Compound, Symmetry, System, Functional, Result
InGa₃PSb₃, "Pmm2, orthorhombic", in the InAl₃PSb₃ lattice, r2SCAN meta-GGA, mean NN distance 2.603 angstrom; average nearest-neighbor distance at the 4-coordinate Ga site 2.593 angstrom
InAl₂PSb₂, "Imm2, orthorhombic", -, r2SCAN meta-GGA, highest Gamma-point phonon wavenumber of the calculated cell 421.4 cm⁻¹
LiCuZnSnS2Se2, P1, -, DFT (PBEsol), conduction-band effective mass 0.12 m_0
GaAl2NP2, P3m1, -, mBJ, theoretical energy gap 0.94 eV
ordered Si₀.₅Ge₁.₅C₃, "Cm, monoclinic", -, r2SCAN meta-GGA, atomic volume 10.6 Å³/atom
Ba₃SiSe₂S₂O, "Cm, monoclinic", -, r²SCAN+D3(BJ)-ATM, static k value 12.0
Cs₂LiAg₃F₆, "C2, monoclinic", -, DFT-LDA, atomic volume 15.8 Å³/atom
strontium pyroantimonate weberite, -, -, TM, theoretical min. direct gap 2.086 eV